With DFT (r2SCAN), we obtain for a randomly mixed alloy of LaIn0.875Y0.125O3 in Pnma a formation enthalpy of -2.92 eV atom⁻¹.